Within r2SCAN with spin–orbit coupling, electrons in monoclinic TlH5P2O8 [C2/c, No. 15] is found to have a Seebeck coefficient (1e+18 cm⁻³ doping, 600 K) of -725 uV/K, a Seebeck coefficient (1e+19 cm⁻³ doping, 600 K) of -526 uV/K, a Seebeck coefficient (1e+20 cm⁻³ doping, 600 K) of -329 uV/K and a Seebeck coefficient (1e+21 cm⁻³ doping, 600 K) of -138 uV/K. Within r2SCAN meta-GGA, tetragonal ordered Ge0.75Si0.25 [P-4m2, No. 115] is found to have a mean αL (1000 K) of 6.3 10⁻⁶/K and a mean αL (1300 K) of 6.4 10⁻⁶/K. monoclinic Ca3Ga2N4 [C2/c, No. 15] (at 600 kelvin) was studied in r2SCAN meta-GGA, where its third-order force as a percentage of the second-order force for classical thermal displacements equals 22, its percent of heat-carrying phonon scattering due to four-phonon processes equals 18 and its percentage contribution of tunneling to thermal conductivity equals 29. Within r2SCAN meta-GGA, orthorhombic MgHfO3 [Cmcm, No. 63] (remark: has imaginary modes) is found to have an optical dielectric constant of 4.00, an optical refractive index of 2.00, an optical anisotropy Δn of 0.053, a reflectance in the transparent region below the gap of 0.111, a clamped-ion polarisability of 7.01 Å³ per formula unit and a highest polar LO phonon frequency of 786 cm⁻¹. AgIn3P2Te2 [P-4m2] was studied in HSE06 with spin–orbit coupling, where its S_undoped(300 K) equals -638 uV/K, its S_undoped(600 K) equals -378 uV/K and its S_undoped(900 K) equals -250 uV/K. orthorhombic CaMo2O4 [Pmmn, No. 59] was studied in r2SCAN+U, where its average on-site harmonic force constant for calcium equals 122 N/m, its average on-site harmonic force constant for molybdenum equals 354 N/m and its average on-site harmonic force constant for oxygen equals 190 N/m. Within HSE06 with spin–orbit coupling, electrons in orthorhombic GeRuSe [Pmn2_1, No. 31] is found to have a largest ratio of power factor to scattering time at room temperature with a thermopower of at least 100 μV/K in magnitude of 8.0 ×10¹⁰ W/(m K² s). Within r2SCAN meta-GGA, hexagonal Mg2ZnBN3 [P6_3/mmc, No. 194] is found to have an average on-site harmonic force constant for magnesium of 168 N/m, an average on-site harmonic force constant for zinc of 163 N/m, an average on-site harmonic force constant for boron of 594 N/m and an average on-site harmonic force constant for nitrogen of 336 N/m.